Simulation summary

crystal & space group & method & hole mass (harmonic mean over directions) [m_e] \\
\hline
trigonal MgHg2PbS4 & #156 & GLLB-SC & 0.389 \\